When argon trapped by the tantalum vacancy in tantalum nitride (TaN) in P-62m (energetically most favorable Ta site) is calculated with DFT-r2SCAN (remark: not checked against measurements; the small cell strains the interstitial, raising its energy; includes the vacancy's move to another kind of site), the log10 of the vacancies per host atom needed to trap half of the Ar (100 °C) is -98.7, the log10 of the vacancies per host atom needed to trap half of the Ar (400 °C) is -55.1 and the log10 of the vacancies per host atom needed to trap half of the Ar (800 °C) is -34.9.